DFT results

[HSE06 hybrid DFT] fluorite calcium fluoride, Y_Ca–Va_F complex, lowest-energy configuration for each charge state (remark: not checked against measurements): relaxation volume of the defect with charge +1, electron chemical potential at the VBM = 0.1 Å3, relaxation volume for q = +1, E_F at the CBM = 12.3 Å3
[PW6B95-D3(BJ)//ωB97X-D3(BJ)] the gas-phase silylation ScCp2Cl + SiH4 → Sc(SiH3)CpCl + CpH (remark: not checked against measurements): enthalpy change from reactants to products at 298 K = 221.3 kJ mol⁻¹
[TASK on r²SCAN geometries] hydrogen-doped c-SrTiO3 (Pm-3m) (H on 2.08% of O sites, 1.0×10²¹ H atoms per cm³), periodically repeated neutral dopants, lattice constants fixed at the undoped r2SCAN values, no SOC (remark: the same calculation in HSE06 missed its lab check): optical mass m_opt of the unperturbed host bands filled to the same electron concentration = 0.761 m₀, unscreened intraband plasma energy ħω_p of the dopant-free host with the Fermi level rigidly shifted to the same electron density = 1.38 eV
[r²SCAN+rVV10] WF6 adsorbate on a clean amorphous HfO2 substrate, molecular adsorbate, areal density 0.84 nm⁻² (remark: one small patch, and a learned potential made the glass; at best metastable, as a reacted form is lower in r2SCAN+rVV10; a bond of the surface opens): shortest interfacial F-Hf bond, adsorbate F to substrate Hf = 2.18 Å, shortest interfacial W-O bond, adsorbate W to substrate O = 1.76 Å, maximum adsorption-induced W–F bond length change = 0.266 Å
[DFT (PBEsol)] amorphous SiO2 slab bearing 4.1 OH per square nanometer of surface, band of the bend of OH bonded to Si (mixed with the bend of OH bonded to Ru and Si; the lower in wavenumber of 2 such; one mode per cell) at the reacting site before the step O-H* + O-Ru(EtCp)* → (O)2Ru* + EtCpH (earlier: Ru(EtCp)(dmpd) binds at O-H and loses dmpd as Hdmpd; dmpd = 2,4-dimethylpentadienyl), computational cell 1.5 nm² in area (remark: not checked against measurements; one small patch, and a learned potential made the glass; rough, from few k-points): IR intensity per cell summed over both in-plane directions = 260 km/mol
[r2SCAN meta-GGA] hydroxylated α-Al2O3(0001), with 15.3 bridging OH per nm², then modified (OH replaced by Cl: 0.7 per nm²), recoil ejection of Cl from the surface, kick along the outward normal to the Cl atom, which has 1 Cl-Al bond to the surface and is outermost, 1.37 nm² cell at 0 K (remark: on a coarse k-mesh that may miss the band edges): calculated pre-kick E_gap of the slab = 5.40 eV
[rev-vdW-DF2] the reaction Ru(cymene)(chd)* → Ru(cyclo[CH2CHCHCHCHCH])(cymene)* + H* on Ru(10-15) precovered with 5.9 O per nm², 1.69 nm² cell, chd: 1,3-cyclohexadiene, cymene: p-cymene (remark: this method missed its lab check on clean surfaces' barriers; the barrier may be far too high, as the path may not begin at the reactant's lowest pose; the layer rearranges into a higher form than its reference, and a lower one may exist; the search may have missed a lower arrangement of the layer): transition-state level on the energy profile, with the gas-phase reactant as zero = -2.56 eV
[HSE06 ΔSCF on r²SCAN geometries] non-crystalline In–Ga–Zn oxide with [In]:[Ga]:[Zn] = 2:1:2, In atom (neighbours O at 2.10, 2.15, 2.17, 2.20, 2.23 and 2.24 Å; nearest metal Zn at 3.04 Å), melt-quench model no. 5, without defects (remark: not checked against measurements; a learned potential made the glass): In 3d XPS binding energy shift vs. the mean over In atoms in the defect-free film = -0.20 eV
[r2SCAN meta-GGA] diffusion of the interstitial O along the metastable form of the Σ5 (310)[001] symmetric tilt grain boundary in θ-CuAl2 (remark: not checked against measurements; metastable, as the host can rebuild around the defect): defect segregation energy with respect to bulk CuAl2 (negative = bound) = -0.32 eV
[RPBE at r²SCAN's lattice] wurtzite gallium nitride (P6_3mc, #186), Fe_Ga–Li_i complex, Cs geometry, charge q = 0: ⟨d(Li–N)⟩ over 2 N neighbors of the defect Li = 1.883 Å
[PBEsol ΔSCF on r²SCAN+rVV10 geometries] fluorinated bixbyite Y2O3(111) at a bridging F coverage of 3.1 nm⁻², C atom (in CHO2; bonded to H and 2 O) of reacted HCOOH (split into CHO2 (on Y) and H (on O)), coverage 0.52 × 10¹⁴ cm⁻² (remark: not checked against measurements; other products may be lower; less sure, as electrons probably drifted into a level that the hole pulls down): C 1s core-level shift relative to C bonded to H and 2 O in gas-phase HCOOH = -2.28 eV
[optB88-vdW//rev-vdW-DF2] dissociation of adsorbed SiH2I2 into adsorbed SiH2I and I on O-covered, Si-terminated tetragonal WSi2(112) (12.9 O nm⁻²), slab area 1.24 × 10⁻¹⁴ cm² per cell (remark: the same calculation in rev-vdW-DF2 missed its lab check on clean surfaces' barriers; the surface itself rearranges; it may split as it lands; may include a further rebuilding of the surface; only an estimate, as no saddle converged): activation energy (E_a) relative to the adsorbed reactant state = 1.57 eV
[RPBE on r²SCAN geometries] Ta atom inserted into amorphous Ni60Nb40, geometry-optimized from the largest cavities, site average (remark: the same calculation in r2SCAN missed its lab check; a learned potential made the glass; single hops understate the barrier to diffusion): E_m of the easiest single hop = 1.50 eV
[DFT-LDA] magnesium- and antimony-doped TiO2 anatase (2 Mg and 4 Sb in place of titanium in 12 formula units), most stable configuration found, cell and ions fully relaxed, P-1 symmetry, ideal anatase axes (a ≤ b), single-domain response at fixed strain, T = 0 K (remark: the same calculation in r2SCAN+rVV10 missed its lab check): minimum principal static relative permittivity = 13.4, second-largest eigenvalue of the total (electronic + ionic) dielectric tensor = 19.3, static dielectric constant ε_s (largest principal component) = 28.3
[ωB97X-D3(BJ)] the gas-phase ligand exchange MoH2Cl2 + SiH4 → MoH3Cl + SiH3Cl: ΔS of reaction at 1 bar and 298 K = 5.9 J/(mol K), ΔZPE of reaction = 0.1 kJ mol⁻¹
[harmonic transition-state theory on RPBE//rev-vdW-DF2] elementary step SiH2I2* → SiH2I* + I* on the Si termination of Mo3Si(110) at 7.4 nm⁻² Br precoverage, slab area 1.35 × 10⁻¹⁴ cm² per cell (remark: the layer rearranges into a higher form than its reference, and a lower one may exist; any barrier to entering the layer is left out): log10 γ (reaction probability per gas-phase collision with the surface, no blocking by the layer, 300 °C) = -33.0
[optB86b-vdW on r²SCAN geometries] Ni2Si (dinickel silicide) (Pnma, #62), Mo impurity, chemical-potential range limited by precipitation of the pure elements or by vacancies forming spontaneously, without other compounds as competing phases (remark: the same calculation in r2SCAN missed its lab check): equilibrium activation energy for diffusion by the Ni vacancy mechanism, relative to its most stable site (Ni-rich limit) = 2.81 eV, equilibrium activation energy Q for diffusion via Ni vacancies in the Si-rich limit, measured from its lowest-energy site = 2.00 eV
[r²SCAN+rVV10] pristine AlN(10-10), reaction N2H4(g) → N2H3* + H* (dissociative adsorption; N2H3 goes to the Al atom and H to the N atom) at two top atoms that face each other across a trough (bare Al and bare N), simulation box cross-sectional area: 1.23 nm2 (remark: charges from the smooth valence density): QTAIM charge on the reacting Al atom at the transition state = 2.40 e, QTAIM charge on the reacting H atom at the transition state = 0.50 e
[HSE06 hybrid DFT] monoclinic zirconia (P2_1/c, #14), Zn_Zr defect, M_tot = 1 μ_B at q = -1, M_tot = 0 μ_B at q = -2 (remark: one charge is never the lowest (negative U); the host also self-traps holes; from an extrapolated curve; such barriers missed their lab check, and real ones can be far lower): classical activation energy for hole capture at charge -2, from the CC diagram = 0.00 eV, E_b (Marcus), hole capture, q = -2 = 0.01 eV
[HSE06 hybrid DFT] polar orthorhombic (Pca21) Hf0.25Zr0.75O2 with Si on 3.12% of the cation sites, stress-free, one quasi-random Zr24Hf7SiO64 cell, single domain, axis 1 the long one and 3 along the polarization as counted from fluorite (remark: not checked against measurements): e33 piezoelectric coefficient = -1.60 C m⁻², e31 piezoelectric coefficient = -2.31 C m⁻², e32 piezoelectric coefficient = -1.72 C m⁻², e15 piezoelectric coefficient = -0.51 C m⁻², e24 piezoelectric coefficient = 0.74 C m⁻²
[r2SCAN meta-GGA] Os (osmium) (P6_3/mmc, #194), Pt substituting for Os at the I2 intrinsic stacking fault on (0001) (remark: this method missed its lab check; the reference site may not be converged): change in fault energy per 1% of sites, estimated for a dilute random solid solution = -23.5 mJ/m²
[HSE06 (partly with r²SCAN force constants) + T-matrix and Boltzmann transport] sphalerite zinc selenide, As_Zn defect, [defect] = 1×10²⁰ cm⁻³, q = +1, ignoring scattering from mobile carriers (remark: the same calculation in r2SCAN missed its lab check on dopants that give free carriers; the defect's scattering is probably a little low; from a small supercell, whose images affect the defect strongly): average inverse phonon lifetime due to defects at 0.5 THz = 0.62 ns⁻¹, average inverse phonon lifetime due to defects at 1 THz = 26 ns⁻¹, average inverse phonon lifetime due to defects at 1.5 THz = 130 ns⁻¹, average inverse phonon lifetime due to defects at 2 THz = 52 ns⁻¹, average inverse phonon lifetime due to defects at 3 THz = 26 ns⁻¹
[r2SCAN meta-GGA] non-crystalline In–Ga–Zn oxide with [In]:[Ga]:[Zn] = 3:2:1, Ga atom (bonded to 5 O; 3.79 Å from the defect) at an O vacancy (charge +2; the missing O was bonded to 2 In and 1 Ga; nearest metals Ga at 2.1 Å, In at 2.4 Å, In at 2.4 Å, In at 3.5 Å and Ga at 3.7 Å) (remark: not checked against measurements; a learned potential made the glass; without the cell's charged background, about 0.2 eV higher per unit of positive charge; with the core hole its sign may differ): initial-state chemical shift of the Ga 1s binding energy from its mean in the defect-free film = 0.05 eV, initial-state Ga 1s core-level binding energy shift relative to the same atom in the defect-free structure = 0.29 eV
[HSE06 hybrid DFT] zinc-blende gallium phosphide (F-43m, #216), Ga_P defect, charge -1, spin 1/2, about Cs symmetry, nucleus: Ga with 3 P at 2.35 to 2.37 Å and 1 Ga at 2.52 Å, 2.52 Å from the atom with the most spin (remark: the isotropic part lacks core polarization): ⁶⁹Ga A-tensor eigenvalue of least magnitude = 546 MHz, ⁶⁹Ga A-tensor eigenvalue of intermediate magnitude = 548 MHz, ⁶⁹Ga principal hyperfine coupling constant (largest in magnitude) = 784 MHz